First-principles data

crystal & theory & remark & result \\
\hline
a single Mo adatom on Al(111) with Sn in a quarter of its top layer & r2SCAN+rVV10 & the added element's arrangement is assumed & nearest-neighbor Al distance at the saddle point of the minimum-barrier hop 2.34 Å; height h at the TS of the most favorable hop, above the top atom of the clean surface 0.51 Å; abs(m_s) of the adatom from Hirshfeld partitioning, saddle point of the lowest-barrier hop 1.17 μB \\
single Pd atom adsorbed on clean RuAl(110) & rev-vdW-DF2 & - & d_min(adatom–Al) at the lowest-energy adsorption site 2.43 Å; z_ad − z_top(clean) at the lowest-energy site 1.81 Å; Bader charge q in the most favorable site -0.77 e; absolute Hirshfeld spin moment of the adatom at its most stable site 0.00 μB \\